DFT results

[DFT (PBEsol)] Fe2PtNi9 (space group Cmmm), -1.5% uniaxial strain along [001]: density of states within about 0.4 eV of the Fermi level = 1.094 states/eV per atom, spin polarisation near the Fermi level = -49.43 %, largest spin moment on one atom = 2.811 μB, energy relative to the unstrained cell = 1.198 meV/atom, uniaxial stress, positive in tension = -2.360 GPa
[GFN1-xTB (tight binding)] MoNb₂Se₈W (space group Pmm2, No. 25), +2.25% [100] uniaxial strain, lateral dimensions fixed (remark: doubtful: it relaxed to a cell whose proportions differ from the given one's by over 8%): density of states within about 0.4 eV of the Fermi level = 0.565 states/eV per atom, energy relative to the unstrained cell = 3.357 meV/atom, uniaxial stress, positive in tension = 2.338 GPa
[DFT (PBEsol)] CoFeSi (space group Pnma, No. 62), external pressure of 7.5 GPa: density of states within about 0.4 eV of the Fermi level = 1.140 states/eV per atom, spin polarisation near the Fermi level = -13.98 %, largest spin moment on one atom = 0.475 μB
[r2SCAN+SOC] AgMgSe₄Zn₂ (space group Fmm2, No. 42): density of states within about 0.4 eV of the Fermi level = 0.496 states/eV per atom
[DFT (PBEsol)] Ag₈Ti₅V (space group Cmmm, No. 65), -1.2% biaxial strain parallel to (001) (remark: not the ground state): density of states within about 0.4 eV of the Fermi level = 0.713 states/eV per atom, spin polarisation near the Fermi level = 14.72 %, largest spin moment on one atom = 1.873 μB, energy relative to the unstrained cell = 4.203 meV/atom, mean in-plane stress, positive in tension = -3.564 GPa
[DFT (PBEsol)] CoCu₂S₃ (space group Pmmn, No. 59), +1% [001] uniaxial strain, lateral dimensions fixed: density of states within about 0.4 eV of the Fermi level = 0.677 states/eV per atom, energy relative to the unstrained cell = 0.386 meV/atom, uniaxial stress, positive in tension = 0.819 GPa
[HSE06 hybrid DFT] As₆Hg₆RaSr₂ (space group P3̄1m, No. 162) (remark: doubtful): density of states within about 0.4 eV of the Fermi level = 0.073 states/eV per atom
[HSE06 hybrid DFT] HfTa2W8 (space group C2/m), +0.75% uniaxial strain along [001]: density of states within about 0.4 eV of the Fermi level = 0.423 states/eV per atom, energy relative to the unstrained cell = 0.835 meV/atom, uniaxial stress, positive in tension = 2.193 GPa
[r2SCAN meta-GGA] CoSiV (space group Pnma, No. 62), under +1.8% shear between [100] and [010]: density of states within about 0.4 eV of the Fermi level = 0.623 states/eV per atom, energy relative to the unstrained cell = 2.036 meV/atom, shear stress = 3.069 GPa
[WC] Au₃InSb₂ (space group Cmcm, No. 63): density of states within about 0.4 eV of the Fermi level = 0.378 states/eV per atom
[r2SCAN meta-GGA] Co₄Cr₃Fe (space group I4/mmm, No. 139) (remark: doubtful): density of states within about 0.4 eV of the Fermi level = 0.905 states/eV per atom, largest spin moment on one atom = 2.642 μB
[DFT-LDA] U2RuGa8 (space group P4/mmm), +1.6% uniaxial strain along [001] (remark: not the ground state): density of states within about 0.4 eV of the Fermi level = 1.218 states/eV per atom, spin polarisation near the Fermi level = 25.06 %
[r2SCAN meta-GGA] As₆C₆FePb₂ (space group P3̄1m, No. 162): density of states within about 0.4 eV of the Fermi level = 0.454 states/eV per atom
[r2SCAN+D3(BJ)] S₁₂Se₄TaVW₆ (space group Imm2, No. 44): density of states within about 0.4 eV of the Fermi level = 0.072 states/eV per atom, spin polarisation near the Fermi level = -12.98 %, largest spin moment on one atom = 1.381 μB
[vdW-DF-cx] MoP₂ (space group Pa3̄, No. 205): density of states within about 0.4 eV of the Fermi level = 0.973 states/eV per atom, spin polarisation near the Fermi level = 24.03 %, largest spin moment on one atom = 1.540 μB, energy relative to the C2/m structure = 802.1 meV/atom
[DFT-LDA] Cu2As2O7 (space group C2/m), +0.8% uniaxial strain along [001] (remark: doubtful: the run may have ended in a false, metastable or unconverged electronic or spin state): density of states within about 0.4 eV of the Fermi level = 0.396 states/eV per atom, largest spin moment on one atom = 0.001 μB
[HSE06 hybrid DFT] Ni₅Pt₆Si (space group Cmmm, No. 65): density of states within about 0.4 eV of the Fermi level = 0.257 states/eV per atom, spin polarisation near the Fermi level = -14.66 %, largest spin moment on one atom = 1.323 μB
[r2SCAN+SOC] NbV₁₀W (space group C2/m, No. 12), ordered C2/m structure: density of states within about 0.4 eV of the Fermi level = 1.449 states/eV per atom
[v2-sregTM] LaCuN3 (space group R-3m), on the lattice of LaCuO3: density of states within about 0.4 eV of the Fermi level = 0.694 states/eV per atom
[DFT (PBEsol)] Ga₅Pd (space group I4/mcm, No. 140), under +6.75% shear between [110] and [001]: density of states within about 0.4 eV of the Fermi level = 0.275 states/eV per atom, energy relative to the unstrained cell = 8.054 meV/atom, shear stress = 2.329 GPa
[sX-LDA] HfN₂W (space group P6̄, No. 174), +1.6% biaxial strain in (101̄0), no Poisson relaxation: density of states within about 0.4 eV of the Fermi level = 0.149 states/eV per atom
[v2-sregTM] CoIr₇Pd₄ (space group C2, No. 5): density of states within about 0.4 eV of the Fermi level = 1.105 states/eV per atom, spin polarisation near the Fermi level = 2.31 %, largest spin moment on one atom = 1.921 μB
[r2SCAN meta-GGA] AsSbZn (space group P2₁3, No. 198), external pressure of 1 GPa: density of states within about 0.4 eV of the Fermi level = 0.504 states/eV per atom
[r2SCAN+D3(BJ)] PtTaTe₅ (space group Cmcm, No. 63), +3% biaxial strain parallel to (010): density of states within about 0.4 eV of the Fermi level = 0.316 states/eV per atom, energy relative to the unstrained cell = 22.46 meV/atom, mean in-plane stress, positive in tension = 4.052 GPa